We ran r²SCAN on trigonal Ba2PtZn6 [P-3m1] and found that its electronic density of states at the Fermi level N(EF) is 0.54 per eV per atom.
When TiV5 [Cmmm] is calculated with r²SCAN, the electronic density of states at the Fermi level N(EF) is 1.33 per eV per atom.